Simulation summary

[DD-RSH-CAM] sapphire (Al₂O₃), Ir-for-Al substitution (remark: this charge state isn't settled): shortest Ir–O separation, defect charge 0 = 2.01 Å, off-centre displacement of the Ir atom at charge 0 = 0.08 Å, shortest Ir–O separation, defect charge -1 = 2.04 Å, off-centre displacement of the Ir atom at charge -1 = 0.03 Å, shortest Ir–O separation, defect charge -4 = 1.93 Å, off-centre displacement of the Ir atom at charge -4 = 0.98 Å
[hybrid DFT (HSE06)] monoclinic ZrO2 [P21/c], Ir on Zr's site: shortest Ir–O separation, defect charge +3 = 1.84 Å, off-centre displacement of the Ir atom at charge +3 = 0.05 Å, shortest Ir–O separation, defect charge +2 = 1.86 Å, off-centre displacement of the Ir atom at charge +2 = 0.30 Å, shortest Ir–O separation, defect charge +1 = 1.91 Å, off-centre displacement of the Ir atom at charge +1 = 0.25 Å
[DFT (r2SCAN)] bixbyite In2O3 [Ia-3], Ir on In's site, on the 8a site with 6 O neighbours at a mean 2.18 Å: shortest Ir–O separation, defect charge +3 = 1.97 Å, off-centre displacement of the Ir atom at charge +3 = 0.00 Å, shortest Ir–O separation, defect charge +2 = 1.95 Å, off-centre displacement of the Ir atom at charge +2 = 0.00 Å, shortest Ir–O separation, defect charge +1 = 2.02 Å, off-centre displacement of the Ir atom at charge +1 = 0.00 Å